When the etch step (*NH)3SiF + HF(g) + H2O(g) → (*NH)2SiF2 + *NH2 + H2O(g) (HF breaking the Si-N back bond, with H2O as the proton's relay; NH in place of three of the site's O neighbours) on SiO2(101) (α-cristobalite) with a surface hydroxyl density of 4.9 nm⁻² in the form of single silanols (1.63 nm² surface cell) is calculated with rev-vdW-DF2//r2SCAN+rVV10 (remark: not checked against measurements), the total binding energy of the two co-adsorbed molecules before reaction (negative if bound) is -1.21 eV, the best-site net reaction energy including product desorption, relative to the separated reactants is -0.62 eV and the energy of reaction from the isolated reactants to the adsorbed products, without desorption is -0.97 eV.